Calculated properties

Mg3SnS4 (magnesium tin sulfide) (#123) (+3.6% [100]/[001] shear strain) was studied in PBEsol+D3(BJ), where its calculated electronic band gap equals 0.0 eV. the Co-Pt compound CoPt8 (#139) (biaxial ε∥ = +1.5%, (001) plane) was studied in HSE03, where its calculated electronic band gap equals 0.0 eV. InAl4P5 (indium aluminum phosphide) (#119) was studied in DFT (LDA), where its calculated electronic band gap equals 1.4 eV. Within r2SCAN+D3(BJ), TaPt2S3Se3 (#156) is found to have a calculated electronic band gap of 0.0 eV.